We ran HSE on an added F atom (bonded to 1 In at 2.21 Å and 2 Hf at 2.28 to 2.35 Å; 2.3 Å into the amorphous HfO2 from the interface) at an O vacancy with added F (charge +1; 2.3 Å into the amorphous HfO2 from the interface) in a stack of amorphous HfO2 on an amorphous In2O3 substrate (remark: one small model of the interface) and found that its IAO partial charge on F in the ground state is -0.52 e.